Computed values

* SnAlMn (P4/nmm): PET-OMat-S (machine-learned potential) shear modulus (Hill average) 50.71 GPa, Young's modulus (Hill average) 124.8 GPa, elastic constant C11 127.2 GPa, elastic constant C12 68.18 GPa, elastic constant C13 28.93 GPa, elastic constant C33 189.0 GPa
* Ba4SSe3 (Cmmm): PBEsol hole mass (harmonic mean over directions) 0.476 m_e, shear modulus (Hill average) 23.47 GPa, Young's modulus (Hill average) 59.29 GPa, Poisson's ratio (Hill average) 0.263, longitudinal speed of sound in a polycrystal 3.837 km/s
* NbNiSi3 (Cmmm), +0.8% uniaxial strain along [001]: SevenNet-l3i5 (machine-learned potential) energy relative to the unstrained cell 0.340 meV/atom, uniaxial stress, positive in tension 0.961 GPa
* AlZnIr2 (P4/mmm): WC (remark: doubtful) density of states within about 0.4 eV of the Fermi level 0.319 states/eV per atom
* C4H12Sn (Pnma): rVV10 volume 9.7 Å³ per atom
* zinc selenogallate (R3m): rev-vdW-DF2 density of states within about 0.2 eV of the Fermi level 0.120 states/eV per atom
* GeAs4STe6 (P-3m1), +1.5% biaxial strain in the (0001) plane, other dimensions held: rev-vdW-DF2 energy relative to the unstrained cell 4.326 meV/atom, mean in-plane stress, positive in tension 1.693 GPa
* CuNi2Au4Co (P4mm): PBEsol elastic constant C13 176.2 GPa, elastic constant C33 201.6 GPa, elastic constant C44 94.27 GPa, largest spin moment on one atom 1.800 μB, Poisson's ratio (Hill average) 0.383, longitudinal speed of sound in a polycrystal 4.043 km/s